| Formula | Space group | Theory | Atomic volume [A^3/atom] |
|---|---|---|---|
| trigonal Sc6Sn2S | P-3m1, trigonal | MACE-MPA-0 (machine-learned potential) | 22.2 |